SnGaY2 (P2_1/m), face: (1 0 -1), rich: Sn by r²SCAN+rVV10 → surface energy of the most stable (10−1) termination in the Sn-rich limit 1.02 J m-2, Φ of the (10−1) surface (lowest-energy termination, Sn-rich limit) 2.84 eV